First-principles data

Calculations on Ga2TeS (P3m1) with vdW-DF-cx yield a mass density of 4.02 g/cc and a ΔE vs. competing phases of 212 meV per atom.
With r2SCAN+rVV10, we obtain for Ag2MgSnTe4(101) surface (I-42m) a surface energy σ of 0.4 J m-2.
Calculations on the (0001) surface of Zr10In3Sb3 (P-62m) with r2SCAN yield a surface energy σ of 1.4 J m-2.
With r2SCAN, we obtain for TiNbCu (P4/nmm) an E_f of -0.1 eV per atom.
Calculations on LuTa7O19 (P-6c2) with HSE06 yield a computed E_g of 4.9 eV.
With an optimally tuned hybrid (PBE-based, with a spin-orbit correction), we obtain for Na3AlAs2 (Ibam) a computed E_g^dir − E_g (optimally tuned hybrid) of 0.08 eV.
With r2SCAN+DMFT at 600 K with no U on the anions, we obtain for MnVO4 (Imma) a DMFT absorption onset (α = 5 μm⁻¹) in the insulating state of 1.3 eV, a DMFT-calculated solar absorptivity at a film thickness of 200 nm of 70.5 %, an α_DMFT(λ = 633 nm) of 11.3 per μm and a reflectance at a wavelength of 633 nm from dynamical mean-field theory of 23 %.
With Boltzmann equation in the hybrid HSE06, we obtain for Rb3Se2S (P-62m) a mean relative phonon linewidth at room temperature (BTE, HSE06) of 7.20 %.
With r2SCAN, we obtain for HfTaAlC (P-6m2) a mass density of 10.85 g/cc, a ΔE vs. competing phases of 33 meV per atom, a cohesive energy per atom of 7.07 eV per atom and a DOS(E_F) of 0.33 per eV per atom.
Calculations on Ba3Sr3As2N2(11-20) surface (P6_3/mmc) with r2SCAN+rVV10 (remark: may be polar) yield a surface energy σ of 1.2 J m-2.
Calculations on Y4RuIn3 (P4/mmm) with r2SCAN, with independent particles yield an extinction coefficient κ of the film at a wavelength of 365 nm of 2.69 and a n (film, λ = 365 nm) of 2.19.
With r2SCAN, we obtain for Hf5CrSb2 (I4/mcm) an E_f of -0.4 eV per atom.
With HSE06, we obtain for wurtzite-derived Mg2SbN3 (Cmc21) a computed E_g (direct) of 2.70 eV.
With r2SCAN, we obtain for Pt5Ge2 (C2/c) a net magnetic moment μ of 0.0 Bohr magnetons per atom.
Calculations on Mn3Al4 (I4/mmm) with revTPSS (remark: the magnetic order is undecided) yield a maximum on-site magnetic moment of 0.99 μB, a μ_0M_s of 0.07 T, a magnitude of the spin polarisation of the Fermi-level density of states of 31 % and an E(lowest non-FM order) − E(FM) of 4 meV per magnetic atom.
Calculations on CuPtF6 (P-1) with HSE06 (remark: the magnetic order is undecided) yield a maximum on-site magnetic moment of 0.85 μB, a μ_0M_s of 0.11 T and an E(lowest non-FM order) − E(FM) of 0.0 meV per magnetic atom.
With HSE06, we obtain for Mg2HgCdS4 (I-42m) a computed E_g of 2.6 eV.
With r2SCAN+rVV10, we obtain for Pt2Zn3Sn2 (P6_3/mmc) a mass density of 10.91 g/cc, a ΔE vs. competing phases of -25 meV per atom, a cohesive energy per atom of 3.93 eV per atom and a DOS(E_F) of 0.25 per eV per atom.
Calculations on TiP-type hafnium monophosphide (P6_3/mmc) with r2SCAN yield a shear modulus of 90 GPa and a Young's modulus of 226 GPa.
Calculations on BiScS3 (Pnma) (temperature: 300) with r2SCAN+rVV10 yield a c-axis lattice thermal conductivity at room temperature from the Boltzmann transport equation with r2SCAN of 1.33 W m-1 K-1.
With r2SCAN, we obtain for Zr3TaN2 (P4/nmm) a second-highest principal plasma energy divided by the highest of 1, a planar-surface α_s of 40 %, a luminous transmittance in daylight (10 nm film) of 31 %, a Q_LSP (−ε′/ε″) at 633 nm of 0.31, a reflectance R at λ = 633 nm of 56 % and a reflectance contrast between polarisations at 633 nm of 2 points.
With PBEsol, with HSE06's band energies, we obtain for ZnTe (zinc telluride) (F-43m) a relative contribution of acoustic phonons to the resistivity for conduction electrons, to the nearest 5 per cent of 5 %, an electron transport lifetime τ_tr of 89 fs, an electron mobility along the highest-mobility axis (full matrix elements) of 1300 cm2/V·s, a thermopower magnitude at an electron density of 10¹⁸ cm⁻³ from the same model of 200 uV/K, a HSE06 electron DOS effective mass of 0.12 m_e and a weighted electron mobility μ(m*_DOS/m_e)^(3/2) of 50 cm2/V·s.
With DD-r2SCANH with spin-orbit coupling, we obtain for PtIn6Ge2O9 (Fm-3m) a minimum direct energy gap less the fundamental gap with the dielectric-dependent hybrid DD-r²SCANH of 0.08 eV.
With r2SCAN, we obtain for Ce2In3Ge3 (P1) a volume per atom of 25 Å³ per atom.